{"formula": "amorphous Ge18As27Sb13Te34.4Se7.6", "xc": "r²SCAN+D3", "remark": "a learned potential made the glass", "computed gap without tail states [eV]": 1.09}
{"formula": "amorphous 38.5La2O3·46.2SiO2·15.4Al2O3", "xc": "r²SCAN", "remark": "a learned potential made the glass", "computed gap with tail states [eV]": 4.42}
{"formula": "amorphous Sb25Te75", "xc": "r²SCAN+D3", "remark": "a learned potential made the glass", "formation energy [eV/atom]": 0.0294}
{"formula": "amorphous B43N30H27 at 2.879 g/cm³", "xc": "r²SCAN", "remark": "a learned potential made the glass", "static dielectric constant": 8.93}
{"formula": "amorphous Si0.51Al0.31Y0.18O1.388N0.245", "xc": "HSE06", "remark": "a learned potential made the glass", "computed gap with tail states [eV]": 4.89}
{"formula": "amorphous 56.1La2O3·37.4HfO2·6.5Sc2O3", "xc": "r²SCAN", "remark": "a learned potential made the glass", "static dielectric constant": 24.6}
{"formula": "amorphous 80.2Al2O3·19.8TiO2", "xc": "r²SCAN", "remark": "a learned potential made the glass", "static dielectric constant": 10.2}
{"formula": "amorphous 26.7La2O3·26Al2O3·47.3SrO", "xc": "r²SCAN+rVV10", "remark": "a learned potential made the glass", "density [g/cm³]": 4.864, "Young's modulus [GPa]": 79.1, "mean coordination of the cations": 5.67, "mean bond length [Å]": 2.336, "formation energy [eV/atom]": -3.39}
{"formula": "amorphous Sb48Ge17Te35", "xc": "r²SCAN with HSE06's shift", "remark": "a learned potential made the glass", "refractive index at 1550 nm": 5.834}
{"formula": "amorphous Ge20As21Se39S20", "xc": "r²SCAN with HSE06's shift", "remark": "a learned potential made the glass; this method failed a lab check: Tauc gap, between like materials", "computed Tauc gap [eV]": 1.74}
{"formula": "amorphous Hf62Ba15Zr15Si8 oxide", "xc": "r²SCAN with HSE06's shift", "remark": "a learned potential made the glass", "computed Tauc gap [eV]": 5.44, "refractive index at 633 nm": 1.976}
{"formula": "amorphous Ge39Se42.1S18.9", "xc": "r²SCAN+D3", "remark": "a learned potential made the glass", "formation energy [eV/atom]": -0.205}
{"formula": "amorphous Ge30Si12As28Se30", "xc": "r²SCAN", "remark": "a learned potential made the glass", "static dielectric constant": 15.9}
{"formula": "amorphous 26.7Ta2O5·26La2O3·47.3HfO2", "xc": "r²SCAN+rVV10", "remark": "a learned potential made the glass", "density [g/cm³]": 7.734, "Young's modulus [GPa]": 99.0, "mean coordination of the cations": 6.50, "mean bond length [Å]": 2.215, "formation energy [eV/atom]": -3.52}
{"formula": "amorphous Si26Te74", "xc": "r²SCAN with HSE06's shift", "remark": "a learned potential made the glass", "refractive index at 1550 nm": 3.338}
{"formula": "amorphous Ge50Si14Se36", "xc": "r²SCAN with HSE06's shift", "remark": "a learned potential made the glass; this method failed a lab check: Tauc gap, between like materials", "computed Tauc gap [eV]": 0.743}